Computed values

According to r²SCAN, iron diffusion via vacancies in hexagonal MoC in P-6m2 (substituting for Mo, as a complex with a vacant Mo site) (remark: not checked against measurements) has a solute-vacancy binding energy (positive if they attract) of 0.15 eV.

According to r²SCAN, Sn migration by the vacancy mechanism in TaSi2 in P6222 (on Si's site, paired with a vacancy of Si) (remark: not checked against measurements) has a solute-vacancy binding energy (positive if they attract) of 0.44 eV.

According to r²SCAN, molybdenum diffusion via vacancies in tetragonal IrO2 in P42/mnm (substituting for Ir, as a complex with a vacant Ir site) (remark: not checked against measurements) has a solute-vacancy binding energy (positive if they attract) of 1.58 eV.

According to optB86b-vdW on r2SCAN geometries, K migration by the vacancy mechanism in Ni3Si in Pm-3m (on Ni's site, paired with a vacancy of Ni) (remark: not checked against measurements; the host rearranges differently round the pair and the lone vacancy; in the lowest pair an atom of Si has filled the Ni vacancy and left its own site empty) has a solute-vacancy binding energy (positive if they attract) of 1.64 eV.

According to RPBE on r2SCAN geometries, antimony diffusion via vacancies in cubic HfN in Fm-3m (substituting for N, as a complex with a vacant N site) (remark: not checked against measurements) has a solute-vacancy binding energy (positive if they attract) of 0.33 eV.

At the optB86b-vdW on r2SCAN geometries level, vanadium diffusion via vacancies in hexagonal AlTa2C in P63/mmc (substituting for Al, as a complex with a vacant Al site) (remark: not checked against measurements; a lower resting form in this method isn't counted) shows a solute-vacancy binding energy (positive if they attract) of -0.07 eV.

According to RPBE on r2SCAN geometries, Co migration by the vacancy mechanism in Ni2Si in Pnma (on Ni's site, paired with a vacancy of Ni, axes b < a < c) (remark: not checked against measurements) has a solute-vacancy binding energy (positive if they attract) of 0.01 eV.

At the optB86b-vdW on r2SCAN geometries level, Y migration by the vacancy mechanism in TaB2 in P6/mmm (on Ta's site, paired with a vacancy of Ta) (remark: not checked against measurements) shows a solute-vacancy binding energy (positive if they attract) of 0.00 eV.

According to optB86b-vdW on r2SCAN geometries, Be migration by the vacancy mechanism in TiB2 in P6/mmm (on Ti's site, paired with a vacancy of Ti) (remark: not checked against measurements; may not be converged with the cell's size) has a solute-vacancy binding energy (positive if they attract) of -0.01 eV.

According to RPBE on r2SCAN geometries, zirconium diffusion via vacancies in orthorhombic TiSi2 in Cmcm (on the Ti site, paired with a V_Ti, axes a < c < b) (remark: not checked against measurements) has a solute-vacancy binding energy (positive if they attract) of 0.05 eV.

At the PBEsol on r2SCAN geometries level, Bi migration by the vacancy mechanism in TiC in Fm-3m (on Ti's site, paired with a vacancy of Ti) (remark: not checked against measurements) shows a solute-vacancy binding energy (positive if they attract) of 3.24 eV.

According to optB86b-vdW on r2SCAN geometries, nickel diffusion via vacancies in cubic RuSi in Pm-3m (substituting for Ru, as a complex with a vacant Ru site) (remark: not checked against measurements) has a solute-vacancy binding energy (positive if they attract) of 0.25 eV.

At the RPBE on r2SCAN geometries level, Cd migration by the vacancy mechanism in TaN in P-6m2 (on N's site, paired with a vacancy of N) (remark: not checked against measurements; may not be converged with the cell's size; a structure wasn't relaxed in its final electronic state; the host rearranges differently round the pair and the lone vacancy) shows a solute-vacancy binding energy (positive if they attract) of 0.90 eV.

At the RPBE on r2SCAN geometries level, potassium diffusion via vacancies in cubic ScAl3 in Pm-3m (substituting for Al, as a complex with a vacant Al site) (remark: not checked against measurements) shows a solute-vacancy binding energy (positive if they attract) of 0.88 eV.

At the optB86b-vdW on r2SCAN geometries level, Pt migration by the vacancy mechanism in WC in P-6m2 (on W's site, paired with a vacancy of W) (remark: not checked against measurements) shows a solute-vacancy binding energy (positive if they attract) of 0.94 eV.

According to PBEsol on r2SCAN geometries, Pt migration by the vacancy mechanism in ScAl in Pm-3m (on Sc's site, paired with a vacancy of Sc) (remark: not checked against measurements; may not be converged with the cell's size) has a solute-vacancy binding energy (positive if they attract) of 0.11 eV.